[vdW-DF-C09] InSe, sheet: calculated E_gap = 1.5 eV
[HSE06] orthorhombic Li2Na2Rb3CsTe4 in Fmm2, no. 42: calculated E_gap = 2.9 eV
[HSE06] orthorhombic AgTl2Sb in Amm2, no. 38, under an applied pressure of 2 GPa: calculated E_gap = 0.0 eV
[HSE06] tetragonal In8Cu2AuPd in I4/mmm, no. 139: calculated E_gap = 0.0 eV
[HSE06] triclinic Sc2BaSe4O12 in P-1, no. 2: calculated E_gap = 5.6 eV
[HSE06] monoclinic NiRbSe2 in C2/c, no. 15: calculated E_gap = 0.0 eV
[LDA] hexagonal Bi2NiNb6 in P-62m, no. 189, cell parameters taken from Mn6NiBi2 (remark: doubtful: it relaxed to a cell whose proportions differ from the given one's by over 8%): calculated E_gap = 0.0 eV
[PBEsol+DMFT] rhombohedral WV4C4N in R-3m, no. 166: calculated E_gap = 0.0 eV